Task: estimate the LAK on r2SCAN geometries result for a Zn atom (bonded to 5 O; to 4 O without the defect; 2.35 Å from the defect) at interstitial H (charge -1; as a hydroxyl; nearest metals Zn at 2.3 Å, Zn at 2.3 Å, Zn at 2.4 Å, Zn at 2.4 Å and Zn at 2.5 Å) in amorphous ternary oxide containing gallium and zinc in a mole ratio of 1 to 5 (remark: such values missed their lab check; a learned potential made the glass; it may ionize in a larger cell; metals trap two of the electrons, and in HSE06 such forms are almost never as stable as charge +1; includes a lasting rearrangement of the glass).
Answer: nuclear quadrupole coupling constant C_Q of ⁶⁷Zn 12.5 MHz

Q: What does LAK on r2SCAN geometries give for a Zn atom (bonded to 4 O; 2.60 Å from the defect) at interstitial H (charge -1; as a hydroxyl; nearest metals Ga at 2.3 Å, Zn at 2.4 Å, Zn at 2.6 Å, Zn at 2.7 Å and Zn at 3.0 Å) in amorphous ternary oxide containing gallium and zinc in a mole ratio of 1 to 2 (remark: such values missed their lab check; a learned potential made the glass; metals trap two of the electrons, and in HSE06 such forms are almost never as stable as charge +1; includes a lasting rearrangement of the glass)?
A: The nuclear quadrupole coupling constant C_Q of ⁶⁷Zn is -27.0 MHz.

Q: What does r2SCAN give for a Zn atom (bonded to 4 O at 1.91 to 2.00 Å) in amorphous ternary oxide containing indium and zinc in a mole ratio of 1 to 2 (melt-quench model no. 7, without defects) (remark: such values missed their lab check; a learned potential made the glass)?
A: The nuclear quadrupole coupling constant C_Q of ⁶⁷Zn is 20.9 MHz and the electric field gradient asymmetry parameter is 0.54.

Task: estimate the HSE06 on r2SCAN geometries result for a Zn atom (bonded to 4 O; 3.70 Å from the defect) (the higher in coupling of 2 such) at an O vacancy with one H 2.3 Å away (charge -1; as H on metal; the missing O was bonded to 1 In and 4 Zn; the metals nearest to the vacant site are Zn at 1.5 Å, Zn at 1.7 Å, Zn at 2.0 Å, Zn at 2.4 Å and In at 2.4 Å) in amorphous ternary oxide containing indium and zinc in a mole ratio of 1 to 5 (remark: such values missed their lab check; a learned potential made the glass; it may ionize in a larger cell; metals trap two of the electrons, and in HSE06 such forms are almost never as stable as charge +1).
Answer: nuclear quadrupole coupling constant C_Q of ⁶⁷Zn 23.6 MHz